Calculated properties

[AFQMC] Ca3MoO6 in R3: atomization energy per atom = 5.694 eV atom⁻¹
[MACE-MPA-0 (machine-learned potential)] monoclinic In5Sn in C2: lowest optical phonon frequency at Γ (imaginary shown as negative) = 20.12 cm-1
[r2SCAN+rVV10] rhombohedral sodium gallate in R-3m: calculated energy gap = 4.1 eV
[TM] orthorhombic ScAlN2 in Pmc2_1, +0.75% uniaxial deformation along [010]: elastic strain energy = 0.318 meV per atom, axial stress under uniaxial loading (tensile positive) = 0.998 GPa
[PET-OMAD-S+D3(BJ) (machine-learned potential)] ZnSiN2 in R3m: C44 = 73.42 GPa, νH = 0.291, longitudinal wave velocity of the polycrystalline aggregate = 8.013 km/s, isotropic aggregate VS = 4.353 km/s, Debye temperature (elastic) = 665.4 K
[r2SCAN+rVV10] tetragonal BaAlGaTe4 in P-42m (remark: doubtful: it includes the strain energy of another functional's geometry): mixing energy relative to BaAl2Te4 and BaGa2Te4 in the P4/nbm structure = 1.412 meV per atom
[r²SCAN] Hf2VIn in P4/mmm: in-plane ρ0 × λ (⊥ c) = 9.898 10⁻¹⁶ Ω m², out-of-plane (c-axis) ρλ product = 23.73 10⁻¹⁶ Ω m²
[HSE] rhombohedral MgCd2Zn2O5 in R3m, +2% biaxial strain in (10-10), no Poisson relaxation: lowest optical phonon frequency at Γ (imaginary shown as negative) = 42.12 cm-1
[LDA] orthorhombic Hf2SnGeO8 in Cmmm (remark: doubtful: it includes the strain energy of another functional's geometry): formation enthalpy = -2.9 eV atom⁻¹
[GLLB-SC] trigonal Cd5HgZn2Se8 in P3m1: calculated energy gap = 0.9 eV
[BLYP] orthorhombic titanium orthosilicate in Cmmm, +1.5% shear, axes [010] and [001]: elastic strain energy = 0.755 meV per atom, shear stress = 1.662 GPa
[HSEsol+SOC] trigonal La2Zn3 in P-3m1, in the Sr2Zn3 lattice: calculated energy gap = 0.0 eV
[r2SCAN+rVV10] rhombohedral KGeP in R3m: volume = 25 Å³ per atom
[GGA-PBEsol] trigonal CsNaWCl6 in P312: bulk modulus B0 = 12 GPa
[HSE] orthorhombic TiWPtAl3 in Amm2: volume = 15 Å³ per atom
[HSE] monoclinic Na2ScMnSe4 in P2/m: magnetization M = 0.5 Bohr magnetons per atom